DFT results

Q: What does PBE0-D3(BJ)//ωB97X-D3(BJ) give for the electron-induced dipolar dissociation of gaseous MoFCl₂ into F⁻ and MoCl₂⁺ (remark: not checked against measurements)?
A: The thermodynamic threshold (T = 0 K) is 10.53 eV.